O_i near the a-Hf₀.₅Zr₀.₅O₂/a-SiO₂ interface (5.8 Å into the amorphous Hf0.5Zr0.5O2 from interface 2, bonded to 2 O at charge +2, bonded to 1 Hf + 2 Zr at charge -2) was studied in TASK (remark: one site in one model; shallow levels aren't counted; the defect moves or rebonds away from this site; its depth differs with its charge), where its stable charge with the Fermi level at the VBM of amorphous Hf0.5Zr0.5O2 equals 2 e and its stable charge with the Fermi level at the CBM of amorphous Hf0.5Zr0.5O2 equals -2 e.